Computed values

Mg$_2$O$_3$Zn (Cc) by r2SCAN -> mean Mg on-site force constant 221 N/m, mean Zn on-site force constant 175 N/m, mean O on-site force constant 211 N/m